1. monoclinic GdMoO₄Cl (C2/m), (001)-oriented surface, terminated by Cl over Gd, 2 O, O and Mo: DFT (r2SCAN) outward relaxation of surface Cl atoms relative to the slab center -0.63 angstrom
2. K2PtBr4 (P4/mmm), (110) surface, ending in half a plane of K over Br: r²SCAN+rVV10 outward relaxation of surface K atoms relative to the slab center -0.42 angstrom
3. monoclinic BaNi₂S₄ (P2₁/m), (001)-oriented surface, terminated by Ba (out of BaS) over S (out of BaS) and S: DFT (r2SCAN) outward relaxation of surface Ba atoms relative to the slab center -0.40 angstrom
4. orthorhombic manganese mononitride (Pmmn), (010)-oriented surface, terminated by N over Mn: DFT (r2SCAN) outward relaxation of surface N atoms relative to the slab center 0.06 angstrom
5. Nb3Sb (Pm-3n), (211) surface, ending in Nb over NbSb: DFT (r2SCAN) outward relaxation of surface Nb atoms relative to the slab center -0.29 angstrom
6. orthorhombic Sr₅Rh₁₄B₁₀ (Fmmm), (001)-oriented surface, terminated by half a layer of Rh over Sr: DFT (r2SCAN) outward relaxation of surface Rh atoms relative to the slab center -0.21 angstrom
7. NaNiF3 (Pnma), (001) surface, ending in 2 F over F: r²SCAN+U outward relaxation of surface F atoms relative to the slab center -0.16 angstrom
8. monoclinic Sc₇C₅ (C2/m), (102̄)-oriented surface, terminated by C over C and Sc: DFT (r2SCAN) outward relaxation of surface C atoms relative to the slab center -1.93 angstrom
9. Zn2InGa2 (I4/mmm), (001) surface, ending in half a plane of In over Zn: DFT (r2SCAN) outward relaxation of surface In atoms relative to the slab center -0.24 angstrom
10. tetragonal MgZn₂F₆ (P4₂/mnm), (100)-oriented surface, terminated by 3 F over MgZn₂: DFT (r2SCAN) outward relaxation of surface F atoms relative to the slab center 0.07 angstrom
11. cubic Ti₃W (Fm3̄m), (110)-oriented surface, terminated by Ti₃W over Ti₃W: DFT (r2SCAN) outward relaxation of surface Ti atoms relative to the slab center -0.05 angstrom, outward relaxation of surface W atoms relative to the slab center -0.30 angstrom
12. orthorhombic divanadium phosphide (Pnma), (210)-oriented surface, terminated by P over V: DFT (r2SCAN) outward relaxation of surface P atoms relative to the slab center 0.03 angstrom